When TiMo in Cmmm is calculated with DFT-r2SCAN, the density of states within about 0.2 eV of the Fermi level is 1.125 states/eV per atom and the mean Fermi velocity is 4.563 10⁵ m/s. When wurtzite ZnSe (+0.5% uniaxial strain parallel to [11$\bar{2}$0]) is calculated with DFT-PBEsol (remark: doubtful), the mean electronic relative permittivity is 7.247 and the long-wavelength refractive index (mean over directions) is 2.692. Experimentally, unstrained ZnSe (F-43m) has a refractive index of 2.41 (infrared). Experimentally, unstrained ZnSe (cubic, F-43m) has an electronic permittivity of 5.9. When As1 B2 P1 in P$\bar{4}$m2, tetragonal (under biaxial strain of +1.5% in the (100) plane) is calculated with DFT-HSE06, the calculated smallest direct gap is 1.871 eV, the energy relative to the unstrained cell is 7.164 meV/atom and the mean in-plane stress, positive in tension is 5.948 GPa. When Si1 Ti1 V1 in P4/nmm, tetragonal is calculated with DFT-r2SCAN, the formation energy is -0.72 eV/atom. When hexagonal NbB$_2$ (under biaxial strain of -1.6% in the (10$\bar{1}$0) plane) is calculated with PET-OMAD-S (machine-learned potential), the volume is 8.9 Å³/atom. When B2 Ga2 In1 P5 in R3m, rhombohedral is calculated with DFT-r2SCAN (remark: without LO-TO splitting), the highest zone-center phonon is 732 cm-1. When D019 WCo3 in P63/mmc (-1% uniaxial strain along [0001]) is calculated with WC, the calculated band gap is 0.00 eV. We ran DFT-PBEsol on Se2 Tl1 Y1 in P6$_3$/mmc, hexagonal (under biaxial strain of -2% in the (0001) plane) (remark: without LO-TO splitting) and found that its highest zone-center phonon is 235 cm-1. We ran SevenNet-0 (machine-learned potential) on As1 Mg1 O3 in R$\bar{3}$, rhombohedral and found that its volume is 11.0 Å³/atom. We ran DFT-r2SCAN on Mn1 Pt5 in Cmmm, orthorhombic and found that its lowest optical phonon at the zone centre (negative if imaginary) is 93.24 cm⁻¹. We ran DFT-PBEsol on Rb2ThAu2Se4 in C2/m (remark: doubtful: this method may have relaxed the cell to another structure than the given one) and found that its electron effective mass is 0.22 m_e. We ran DFT (LDA) on GeAs4STe6 in P-3m1 and found that its volume is 25.3 Å³/atom. When Mg4 S3 Te3 Zn2 in P1, triclinic is calculated with DFT (LDA), the calculated band gap is 1.77 eV. We ran WC on Pd2AgSn in P4/mmm (on the lattice of Au2AgSn) and found that its density of states within about 0.2 eV of the Fermi level is 0.421 states/eV per atom. When B2AsSb in R3m (+0.8% biaxial strain in the (0001) plane) is calculated with sX-LDA, the calculated smallest direct gap is 1.619 eV. When Sc2 Se1 in P4/nmm, tetragonal is calculated with DFT (LDA), the density of states within about 0.2 eV of the Fermi level is 0.917 states/eV per atom. We ran DFT-r2SCAN on Pb4 S4 Se1 Sn1 in R$\bar{3}$m, rhombohedral and found that its formation energy is -0.63 eV/atom. We ran DFT (LDA) on As2 Bi4 Se3 Te1 in Cm, monoclinic (remark: doubtful: it includes the strain energy of another functional's geometry) and found that its formation energy is -0.14 eV/atom. When TiSi2C3 in P63mc is calculated with TASK, the electron effective mass is 0.79 m_e. We ran DFT-PBEsol on Co1 Ru1 Y2 Zn1 in Imm2, orthorhombic and found that its volume is 18.4 Å³/atom. We ran DFT-r2SCAN on Sr2PdAl in R3m and found that its volume is 34.6 Å³/atom. We ran DFT (LDA) on BaAuInGe2 in I4mm and found that its formation energy is -0.52 eV/atom. When B1 In1 N1 P1 in P3m1, trigonal (under 2.5 GPa) is calculated with LAK, the volume is 14.1 Å³/atom. We ran DFT-HSE06 on Cl6 Na1 Rb1 Te1 in P312, trigonal ([1$\bar{1}$00] axis strained by -3.6%, remaining dimensions unchanged) and found that its calculated smallest direct gap is 3.959 eV.